## tetragonal NbP [I4<sub>1</sub>md], suspended (112)-oriented film, 1.09 nm in thickness,, 10 atomic planes, top and bottom surfaces differ, upper one terminated by Nb
PBEsol + non-self-consistent spin-orbit coupling on rescaled r2SCAN geometries results
remark: functionals differ widely on its moments
density of states at the Fermi level: 0.428 states/(eV atom)

## IrAl [Pm-3m], free-standing 0.83 nm diameter [100] nanowire, 12 atoms per repeat, as Al6Ir6
r2SCAN meta-GGA results
density of states at the Fermi level: 0.383 states/(eV atom)